Relaxed structures from a DFT study of Se on N's site at the threading screw (c-type) dislocation in GaN (P63mc)

They can include metastable forms and reference structures, such as a clean host or a free molecule. Learned potentials proposed many of the starting structures, and made any amorphous part.

The defect in the dipole's cell (Ga336N335Se, charge -1), relaxed in r2SCAN:
672
Lattice="17.5781 -19.2567 2.5678 20.6375 19.2567 -2.5087 0 0 10.3674" pbc="T T T"
N 15.395 13.26 -1.457
N 20.154 10.528 -1.262
N 23.317 10.563 -1.3
N 24.893 13.348 -1.289
N 18.573 13.272 -1.233
N 21.731 13.314 -1.175
Ga 13.754 8.673 -0.951
N 20.129 16.067 -0.976
N 23.293 16.097 -0.999
Ga 26.492 8.787 -0.852
Ga 15.353 11.42 -0.849
Ga 15.349 5.931 -0.679
Ga 24.911 5.991 -0.65
Ga 16.948 8.678 -0.71
Ga 23.327 8.728 -0.658
Ga 18.548 11.427 -0.65
Ga 24.914 11.5 -0.721
Ga 20.143 8.697 -0.609
Ga 21.733 11.462 -0.606
Ga 16.956 14.16 -0.637
Ga 18.548 5.947 -0.522
Ga 21.737 5.966 -0.51
Ga 20.133 14.198 -0.487
Ga 23.317 14.228 -0.515
Ga 16.962 3.202 -0.338
Ga 20.156 3.214 -0.285
Ga 23.34 3.235 -0.342
Ga 18.524 16.938 -0.284
N 4.242 3.233 -0.249
Ga 21.702 16.963 -0.24
Ga 12.199 0.46 0.015
Ga 15.392 0.465 -0.014
Ga 18.58 0.466 -0.004
Ga 21.753 0.476 0
N 7.489 3.217 0.054
N 9.26 0.388 0.232
Ga 2.623 2.284 0.235
N 32.898 3.348 0.186
Ga 23.394 -2.272 0.349
Ga 5.819 2.279 0.353
Ga 34.471 2.27 0.434
Ga 13.832 -2.276 0.486
Ga 26.57 -2.258 0.537
N 9.049 5.926 0.487
N 31.247 6.011 0.559
Ga 24.984 -5.037 0.739
N 10.617 8.667 0.664
N 8.947 -3.128 0.786
N 10.737 3.197 0.796
N 29.558 3.337 0.799
N 29.657 8.762 0.787
N 7.43 -5.9 0.935
Ga 12.25 -5.006 0.924
Ga 10.637 -2.234 0.944
Ga 9.046 2.376 0.865
Ga 31.287 2.579 0.915
Ga 7.388 5.017 0.865
N 31.407 -3.214 1.025
Ga 32.924 5.135 0.958
N 12.222 5.918 0.95
N 28.03 6.033 1.013
N 13.795 8.66 1.004
Ga 28.151 -5.052 1.107
Ga 8.982 7.754 1.128
N 26.47 8.767 1.102
N 15.397 11.39 1.103
Ga 10.655 -7.743 1.172
N 16.971 8.654 1.243
N 24.893 11.512 1.233
N 5.812 -3.152 1.318
N 15.377 5.895 1.278
N 24.903 5.958 1.305
N 20.149 8.679 1.343
N 23.315 8.719 1.296
N 18.572 11.411 1.301
N 21.73 11.47 1.347
N 17.016 14.121 1.312
Ga 29.744 -7.822 1.392
Ga 9.065 -4.967 1.378
N 34.569 -3.231 1.426
Ga 29.736 -2.278 1.383
N 13.804 3.121 1.424
N 26.515 3.174 1.365
Ga 10.582 5.006 1.375
Ga 29.689 5.141 1.43
N 18.56 5.912 1.433
N 21.738 5.933 1.444
N 23.309 14.257 1.439
Ga 7.475 -7.745 1.522
Ga 12.164 7.76 1.508
N 20.147 14.218 1.467
Ga 31.335 -5.074 1.597
N 28.291 0.359 1.602
N 16.981 3.151 1.619
N 23.349 3.175 1.616
Ga 28.102 7.859 1.608
Ga 13.76 10.5 1.599
N 7.161 -0.365 1.666
N 20.166 3.167 1.671
Ga 26.517 10.593 1.742
N 18.557 16.972 1.672
N 21.715 17.001 1.714
Ga 5.874 -5.018 1.792
N 32.941 -0.454 1.812
N 1.025 -0.411 1.845
N 4.161 -0.388 1.805
Ga 13.755 5.01 1.85
Ga 15.352 7.757 1.812
Ga 15.377 13.21 1.77
Ga 7.396 -2.246 1.893
N 36.092 -0.429 1.885
N 29.572 -0.344 1.911
N 15.421 0.388 1.942
N 24.983 0.407 1.927
Ga 28.171 2.307 1.87
Ga 26.533 5.059 1.86
Ga 24.933 7.813 1.871
Ga 16.96 10.493 1.856
Ga 23.338 10.557 1.93
Ga 24.927 13.33 1.942
Ga 32.943 -2.383 2.043
N 12.254 0.282 1.971
N 18.598 0.411 1.952
N 21.785 0.418 1.957
Ga 12.232 2.211 2.045
Ga 18.554 7.769 1.98
Ga 21.749 7.789 2.001
Ga 20.156 10.516 1.971
Ga 18.574 13.226 2.002
Ga 16.958 5.026 2.082
Ga 23.349 5.051 2.094
Ga 21.74 13.293 2.055
Ga 4.245 -2.276 2.186
N 20.217 -2.329 2.248
N 2.61 2.35 2.192
Ga 20.156 5.037 2.156
Ga 23.319 16.059 2.23
N 15.4 -16.019 2.336
N 18.606 -16.022 2.261
N 17.026 -2.336 2.275
N 23.415 -2.333 2.309
Ga 8.805 0.343 2.31
Ga 15.388 2.28 2.307
Ga 24.968 2.309 2.281
N 5.798 2.377 2.303
Ga 20.135 16.03 2.252
N 13.844 -2.358 2.437
Ga 18.577 2.292 2.387
Ga 21.77 2.301 2.388
N 34.437 2.345 2.398
N 17.01 -13.28 2.53
N 20.212 -13.289 2.517
N 18.624 -5.065 2.481
N 21.815 -5.071 2.513
N 26.637 -2.387 2.514
N 18.616 -10.544 2.617
N 17.027 -7.795 2.642
N 20.218 -7.809 2.612
N 15.429 -5.07 2.593
Ga 31.379 0.428 2.611
Ga 34.513 0.439 2.643
Ga 2.595 0.46 2.588
Ga 5.711 0.472 2.586
N 23.42 -13.307 2.685
N 13.844 -13.215 2.727
N 21.815 -10.558 2.678
N 15.431 -10.513 2.718
N 23.411 -7.821 2.732
N 25.003 -5.081 2.694
Ga 17.015 -0.454 2.694
Ga 26.578 -0.468 2.68
Ga 20.196 -0.448 2.691
Ga 23.384 -0.441 2.708
Ga 37.655 0.447 2.66
Ga 17.01 -16.975 2.811
N 13.825 -7.793 2.821
Ga 13.851 -0.458 2.751
N 8.962 2.268 2.824
N 31.251 2.334 2.842
N 7.417 5.048 2.818
N 25.01 -10.584 2.895
N 12.239 -5.077 2.876
N 10.683 -2.416 2.904
N 32.85 5.101 2.904
N 12.215 -10.502 2.961
N 26.589 -7.858 2.992
Ga 18.626 -3.198 2.972
Ga 21.809 -3.197 2.993
Ga 4.191 3.205 2.978
Ga 18.606 -14.224 3.075
Ga 21.787 -14.231 3.149
N 10.615 -7.747 3.129
N 28.17 -5.175 3.057
Ga 15.452 -3.202 3.071
Ga 24.993 -3.192 3.139
Ga 10.718 -0.531 3.107
N 9.027 7.744 3.086
Ga 15.428 -14.218 3.173
Ga 20.201 -11.472 3.245
Ga 20.214 -5.954 3.173
Ga 17.039 -5.948 3.211
Ga 17.023 -11.463 3.262
Ga 18.62 -8.71 3.263
Ga 21.796 -8.719 3.312
N 29.784 -7.854 3.347
Ga 23.387 -5.961 3.282
N 9.012 -4.976 3.339
N 29.85 -2.674 3.295
Ga 7.37 3.17 3.268
N 10.626 4.955 3.337
Ga 23.378 -11.487 3.393
Ga 13.854 -11.413 3.442
Ga 15.446 -8.691 3.368
Ga 13.861 -5.956 3.401
Ga 12.307 -3.229 3.374
Ga 32.869 3.22 3.379
N 29.652 5.045 3.381
Ga 24.964 -8.747 3.511
N 7.433 -7.734 3.48
N 31.416 -5.162 3.543
N 12.206 7.726 3.466
Ga 12.247 -8.676 3.606
Ga 26.532 -6.015 3.552
Ga 28.129 -3.349 3.59
N 28.072 7.821 3.557
N 13.795 10.491 3.556
Ga 10.658 -11.427 3.739
Ga 10.659 -5.914 3.748
N 5.844 -4.969 3.75
Ga 8.976 5.906 3.712
N 26.489 10.583 3.694
N 15.391 13.251 3.724
Ga 28.147 -8.75 3.826
N 28.004 2.245 3.818
N 13.8 4.97 3.807
N 26.481 5.037 3.812
Ga 31.295 5.974 3.811
N 15.384 7.739 3.767
N 24.906 7.801 3.824
N 16.978 10.502 3.809
Ga 9.066 -8.668 3.937
N 7.428 -2.164 3.852
Ga 29.603 -0.89 3.876
N 18.565 7.758 3.932
Ga 10.572 8.67 3.893
N 20.156 10.526 3.923
N 23.321 10.557 3.883
N 24.896 13.337 3.896
Ga 29.746 -6.019 3.956
Ga 9.079 -3.154 3.991
N 33.073 -2.503 3.951
N 12.243 2.171 3.988
Ga 10.561 3.124 3.989
Ga 29.682 3.201 4.039
N 16.976 4.997 4.036
N 23.322 5.03 4.046
N 21.739 7.78 3.953
Ga 29.706 8.743 4.018
N 18.569 13.269 3.955
N 21.729 13.314 4.009
N 4.252 -2.229 4.142
N 20.153 5.015 4.109
Ga 7.478 -5.914 4.163
N 24.9 2.274 4.233
Ga 12.156 5.91 4.178
Ga 28.118 5.985 4.23
Ga 13.754 8.669 4.233
N 20.116 16.073 4.207
N 23.288 16.095 4.186
Ga 31.377 -3.356 4.259
N 15.39 2.24 4.26
N 18.57 2.258 4.341
N 21.744 2.268 4.341
Ga 26.521 8.744 4.329
Ga 15.352 11.415 4.334
N 31.324 -0.261 4.396
Ga 5.892 -3.168 4.544
N 2.636 0.5 4.541
N 5.842 0.533 4.518
Ga 15.351 5.93 4.505
Ga 24.939 5.981 4.534
Ga 16.949 8.676 4.474
Ga 23.337 8.721 4.526
Ga 18.549 11.425 4.536
Ga 24.924 11.485 4.461
N 16.984 -0.491 4.648
N 20.166 -0.486 4.644
N 26.376 -0.522 4.633
N 34.505 0.478 4.583
N 37.669 0.489 4.616
Ga 13.748 3.188 4.647
Ga 26.539 3.243 4.604
Ga 20.147 8.695 4.575
Ga 21.736 11.46 4.577
Ga 16.948 14.152 4.556
Ga 34.591 -3.36 4.681
N 13.78 -0.506 4.707
N 23.316 -0.489 4.659
Ga 18.552 5.946 4.662
Ga 21.747 5.964 4.673
Ga 20.129 14.201 4.695
Ga 23.318 14.224 4.668
N 16.996 -16.918 4.772
Ga 33.074 -0.77 4.847
Ga 28.009 0.481 4.792
Ga 16.963 3.202 4.845
Ga 23.347 3.232 4.841
N 18.606 -3.225 4.927
N 21.806 -3.232 4.949
Ga 7.499 -0.403 4.904
N 4.237 3.233 4.935
Ga 20.159 3.214 4.899
Ga 18.502 16.95 4.892
Ga 21.693 16.963 4.944
N 18.6 -14.177 5.03
N 15.399 -3.224 5.027
Ga 4.247 -0.449 5.039
N 15.404 -14.18 5.129
N 21.795 -14.175 5.102
N 20.214 -5.968 5.127
N 25.005 -3.246 5.099
Ga 1.046 -0.463 5.077
Ga 36.079 -0.477 5.129
N 10.461 -0.402 5.088
Ga 24.893 0.5 5.15
N 17.007 -11.438 5.215
N 20.206 -11.444 5.197
N 18.612 -8.703 5.216
N 17.012 -5.957 5.165
N 23.413 -5.984 5.238
Ga 12.198 0.459 5.2
Ga 15.391 0.464 5.17
Ga 18.578 0.466 5.18
Ga 21.749 0.476 5.185
N 7.487 3.218 5.239
N 23.404 -11.467 5.346
N 15.412 -8.685 5.32
N 21.812 -8.717 5.266
N 12.17 -3.194 5.337
N 32.789 3.339 5.325
N 13.811 -11.415 5.394
N 13.802 -5.946 5.357
N 9.258 0.387 5.416
Ga 2.615 2.285 5.419
Ga 18.588 -16.054 5.49
N 25.004 -8.75 5.467
N 26.595 -6.014 5.51
Ga 17.016 -2.282 5.505
Ga 20.204 -2.281 5.476
Ga 23.387 -2.274 5.535
Ga 5.816 2.281 5.537
Ga 15.402 -16.064 5.575
N 12.204 -8.676 5.563
N 28.191 -3.277 5.551
Ga 34.382 2.292 5.628
Ga 20.189 -13.302 5.747
N 10.611 -11.436 5.7
N 10.593 -5.914 5.707
Ga 18.62 -5.031 5.712
Ga 21.802 -5.036 5.743
Ga 13.831 -2.278 5.67
Ga 26.557 -2.263 5.722
N 9.049 5.929 5.671
Ga 17.009 -13.301 5.761
Ga 18.609 -10.544 5.848
N 28.193 -8.764 5.784
Ga 20.208 -7.791 5.842
Ga 15.434 -5.028 5.824
N 31.226 6.022 5.765
N 10.62 8.675 5.849
Ga 23.37 -13.317 5.913
Ga 21.791 -10.553 5.908
Ga 15.434 -10.527 5.949
N 9.022 -8.675 5.893
Ga 17.028 -7.78 5.874
N 29.785 -6.009 5.916
Ga 24.977 -5.042 5.923
N 29.477 3.351 5.949
Ga 13.841 -13.276 5.95
Ga 23.389 -7.803 5.962
N 8.946 -3.132 5.97
Ga 9.045 2.376 6.049
N 10.736 3.198 5.98
Ga 7.388 5.019 6.049
N 29.651 8.769 5.972
Ga 24.973 -10.58 6.126
Ga 13.84 -7.773 6.052
N 7.43 -5.908 6.118
Ga 12.248 -5.009 6.108
Ga 10.635 -2.236 6.128
Ga 32.897 5.113 6.15
N 12.222 5.921 6.134
Ga 12.242 -10.521 6.189
Ga 26.559 -7.827 6.225
N 31.363 -3.244 6.193
Ga 31.145 0.349 6.25
N 28.026 6.039 6.17
N 13.796 8.666 6.188
Ga 28.13 -5.079 6.296
Ga 8.984 7.759 6.312
N 26.464 8.769 6.278
N 15.397 11.405 6.287
Ga 10.653 -7.75 6.357
Ga 31.215 2.594 6.413
N 16.97 8.66 6.427
N 24.891 11.513 6.414
N 5.81 -3.156 6.502
N 15.376 5.898 6.462
N 24.903 5.96 6.488
N 20.145 8.685 6.527
N 23.314 8.72 6.479
N 18.564 11.429 6.487
N 21.729 11.471 6.53
N 16.996 14.168 6.505
Ga 29.74 -7.832 6.575
Ga 9.064 -4.971 6.562
N 34.541 -3.246 6.634
Ga 29.668 -2.385 6.555
N 13.804 3.122 6.608
N 26.502 3.176 6.561
Ga 10.582 5.008 6.559
N 18.559 5.915 6.616
N 21.737 5.936 6.627
N 20.146 14.22 6.648
N 23.308 14.256 6.622
Ga 7.478 -7.754 6.707
N 28.183 0.35 6.739
Ga 29.675 5.12 6.653
Ga 12.165 7.764 6.692
Ga 31.331 -5.089 6.773
N 32.885 -0.52 6.795
N 7.157 -0.367 6.849
N 16.98 3.152 6.802
N 23.341 3.178 6.797
Ga 28.094 7.856 6.783
Ga 13.761 10.508 6.784
N 18.571 16.976 6.845
N 29.439 -0.434 6.946
N 20.163 3.168 6.854
Ga 26.514 10.593 6.922
N 21.719 16.999 6.898
Ga 5.874 -5.022 6.976
N 1.003 -0.409 7.031
N 4.153 -0.389 6.989
Ga 13.755 5.012 7.033
Ga 26.54 5.065 7.043
Ga 15.352 7.761 6.996
Ga 16.957 10.501 7.04
Ga 15.375 13.225 6.96
Ga 7.394 -2.248 7.077
N 36.02 -0.409 7.084
N 15.42 0.389 7.125
N 18.598 0.412 7.136
N 21.782 0.419 7.142
N 24.978 0.408 7.113
Ga 28.171 2.306 7.063
Ga 24.932 7.815 7.054
Ga 23.336 10.558 7.113
Ga 24.926 13.329 7.124
Ga 32.9 -2.354 7.212
N 12.253 0.283 7.155
Ga 12.231 2.212 7.228
Ga 18.552 7.772 7.163
Ga 21.746 7.792 7.184
Ga 20.151 10.524 7.154
Ga 18.561 13.25 7.184
Ga 21.738 13.293 7.238
Ga 16.957 5.027 7.265
Ga 20.155 5.039 7.339
Ga 23.348 5.053 7.275
N 18.592 -16.026 7.446
Ga 4.241 -2.277 7.37
N 20.219 -2.329 7.432
N 2.604 2.349 7.375
Ga 20.136 16.026 7.434
Ga 23.321 16.058 7.412
N 15.363 -16.031 7.536
N 17.026 -2.336 7.459
N 23.419 -2.332 7.494
Ga 8.801 0.342 7.493
Ga 15.388 2.281 7.49
Ga 24.959 2.311 7.462
N 5.795 2.376 7.486
N 13.844 -2.358 7.621
Ga 18.575 2.292 7.571
Ga 21.767 2.302 7.572
N 34.375 2.36 7.596
N 17.002 -13.284 7.714
N 20.208 -13.29 7.701
N 18.625 -5.066 7.665
N 21.818 -5.07 7.697
N 26.653 -2.363 7.706
N 18.613 -10.546 7.801
N 17.025 -7.797 7.825
N 20.219 -7.809 7.796
N 15.429 -5.07 7.777
Ga 34.341 0.427 7.813
Ga 37.615 0.449 7.838
Ga 2.582 0.459 7.77
Ga 5.706 0.471 7.769
N 23.42 -13.304 7.869
N 13.819 -13.228 7.897
N 21.815 -10.556 7.862
N 15.424 -10.519 7.899
N 23.415 -7.817 7.917
N 25.012 -5.073 7.878
Ga 13.851 -0.457 7.934
Ga 17.015 -0.454 7.878
Ga 20.195 -0.448 7.875
Ga 23.383 -0.44 7.89
Ga 26.579 -0.448 7.88
Ga 16.987 -16.975 7.999
N 13.823 -7.794 8.005
N 8.961 2.267 8.007
N 7.418 5.048 8.002
N 25.013 -10.575 8.081
N 12.208 -10.502 8.144
N 12.239 -5.077 8.06
N 10.683 -2.416 8.088
N 32.938 5.243 8.09
N 26.599 -7.835 8.18
Ga 18.627 -3.198 8.155
Ga 21.813 -3.196 8.177
Ga 4.188 3.204 8.161
N 31.124 3.204 8.159
Ga 18.6 -14.225 8.258
Ga 21.786 -14.229 8.332
N 10.613 -7.746 8.313
N 28.197 -5.112 8.256
Ga 15.453 -3.202 8.254
Ga 25.009 -3.185 8.32
Ga 10.717 -0.53 8.289
N 9.03 7.746 8.269
Ga 15.411 -14.217 8.354
Ga 17.019 -11.465 8.445
Ga 20.201 -11.472 8.428
Ga 18.62 -8.71 8.447
Ga 20.216 -5.954 8.357
Ga 17.039 -5.948 8.394
Ga 15.444 -8.694 8.549
Ga 21.799 -8.717 8.496
N 29.789 -7.836 8.532
Ga 23.395 -5.956 8.466
N 9.012 -4.976 8.522
N 29.923 -2.55 8.512
Ga 7.369 3.169 8.451
N 10.627 4.956 8.52
Ga 23.38 -11.483 8.577
Ga 13.845 -11.422 8.621
Ga 13.861 -5.956 8.585
Ga 12.307 -3.229 8.557
Ga 32.89 3.367 8.597
N 29.51 5.264 8.595
N 12.207 7.729 8.649
Ga 24.972 -8.735 8.695
N 7.43 -7.731 8.663
Ga 26.554 -5.985 8.737
N 31.426 -5.121 8.728
N 28.027 7.905 8.736
N 13.797 10.496 8.739
Ga 12.245 -8.676 8.791
Ga 28.188 -3.276 8.807
Ga 10.65 -11.42 8.939
Ga 10.659 -5.914 8.932
N 5.843 -4.969 8.933
Ga 29.659 -0.7 8.865
Ga 8.977 5.907 8.896
Ga 31.28 5.973 8.949
N 26.474 10.614 8.876
Ga 28.152 -8.74 9.011
N 7.429 -2.165 9.035
N 28.013 2.286 9.021
N 13.8 4.971 8.99
N 26.448 5.061 9.001
N 15.383 7.74 8.95
N 24.893 7.814 9.01
N 16.978 10.505 8.992
Ga 9.063 -8.664 9.123
Ga 29.759 -5.998 9.141
N 18.562 7.759 9.116
N 21.733 7.782 9.136
Ga 10.574 8.674 9.076
Ga 9.08 -3.153 9.174
N 33.036 -2.324 9.178
N 12.243 2.172 9.171
Ga 10.562 3.125 9.172
Ga 29.591 3.42 9.213
N 16.974 4.997 9.219
N 23.306 5.032 9.228
Ga 29.698 8.757 9.194
Ga 7.477 -5.912 9.347
N 4.254 -2.23 9.325
N 20.147 5.015 9.292
N 15.39 2.241 9.444
N 24.889 2.277 9.415
Ga 12.155 5.912 9.362
Ga 28.028 6.097 9.429
Ga 31.403 -3.319 9.462
Se 31.402 0.779 9.505
N 18.569 2.258 9.525
N 21.741 2.268 9.526
Ga 5.894 -3.169 9.727
N 2.647 0.501 9.722
N 5.846 0.533 9.7
Ga 34.562 -3.288 9.844
N 16.986 -0.49 9.832
N 20.169 -0.486 9.828
N 23.325 -0.487 9.842
N 26.41 -0.496 9.849
N 34.557 0.473 9.791
N 37.696 0.496 9.791
Ga 13.747 3.189 9.83
Ga 26.521 3.253 9.772
N 13.781 -0.504 9.89
N 16.981 -16.915 9.955
Ga 28.067 0.479 10.014
N 18.609 -3.222 10.11
N 21.811 -3.23 10.133
Ga 7.502 -0.403 10.087
N 18.607 -14.178 10.212
N 15.401 -3.221 10.21
Ga 33.05 -0.624 10.229
Ga 4.254 -0.45 10.222
N 15.419 -14.171 10.309
N 21.797 -14.175 10.285
N 20.218 -5.966 10.311
N 17.017 -5.949 10.347
N 25.017 -3.239 10.28
Ga 1.061 -0.464 10.256
Ga 36.122 -0.488 10.288
N 10.463 -0.401 10.27
Ga 24.9 0.506 10.333
N 17.015 -11.434 10.399
N 20.21 -11.444 10.381
N 18.616 -8.699 10.4
N 21.816 -8.715 10.449
N 23.419 -5.98 10.421
N 23.407 -11.465 10.53
N 15.423 -8.665 10.501
N 13.804 -5.94 10.541
N 12.171 -3.191 10.52
N 13.838 -11.359 10.572
N 25.011 -8.742 10.65
Ga 15.38 -16.066 10.742
Ga 18.581 -16.056 10.671
N 12.206 -8.663 10.746
N 26.612 -5.994 10.693
Ga 17.018 -2.28 10.688
Ga 20.208 -2.279 10.659
N 28.245 -3.218 10.755
Ga 17.022 -13.3 10.942
Ga 20.193 -13.302 10.93
N 10.611 -11.405 10.891
N 10.594 -5.908 10.89
Ga 18.624 -5.027 10.895
Ga 21.806 -5.034 10.926
Ga 18.615 -10.541 11.031
N 28.199 -8.757 10.968
Ga 20.212 -7.788 11.026
Ga 15.437 -5.025 11.008
Ga 23.372 -13.316 11.096
Ga 13.9 -13.205 11.136
Ga 21.794 -10.552 11.091
Ga 15.454 -10.499 11.132
N 9.021 -8.658 11.078
Ga 17.036 -7.769 11.057
Ga 23.393 -7.8 11.145
N 29.8 -5.993 11.097
Ga 13.843 -7.766 11.235
Ga 24.976 -10.576 11.308
Ga 12.247 -10.509 11.37
Ga 26.566 -7.816 11.406
